Calculations on MnAuSn2 [P-3m1] with r2SCAN yield a reflectance (450 nm) of 67 %, a reflectance (550 nm) of 69 %, a reflectance (633 nm) of 70 % and a reflectance (650 nm) of 71 %.

Calculations on YTa2Ru2 [I4/mmm] with r2SCAN yield a reflectance (450 nm) of 47 %, a reflectance (550 nm) of 48 %, a reflectance (633 nm) of 47 % and a reflectance (650 nm) of 48 %.

With r2SCAN, we obtain for Ca2RhIn6 [P-3m1] a reflectance (450 nm) of 55 %, a reflectance (550 nm) of 57 %, a reflectance (633 nm) of 65 % and a reflectance (650 nm) of 68 %.

With r2SCAN, we obtain for SrCaPd [P2_1/c] a reflectance (450 nm) of 37 %, a reflectance (550 nm) of 56 %, a reflectance (633 nm) of 62 % and a reflectance (650 nm) of 63 %.

Calculations on Gd3Ni2 [C2/m] with r2SCAN yield a reflectance (450 nm) of 52 %, a reflectance (550 nm) of 52 %, a reflectance (633 nm) of 55 % and a reflectance (650 nm) of 56 %.

With r2SCAN, we obtain for La2YIn9 [P4/mmm] a reflectance (450 nm) of 69 %, a reflectance (550 nm) of 74 %, a reflectance (633 nm) of 73 % and a reflectance (650 nm) of 73 %.

Calculations on Na4ZnCr3O8 [R-3m] with r2SCAN+U yield a reflectance (450 nm) of 13 %, a reflectance (550 nm) of 10 %, a reflectance (633 nm) of 9 % and a reflectance (650 nm) of 8 %.

Calculations on Au2TaAl [P4mm] with r2SCAN yield a reflectance (450 nm) of 53 %, a reflectance (550 nm) of 56 %, a reflectance (633 nm) of 55 % and a reflectance (650 nm) of 54 %.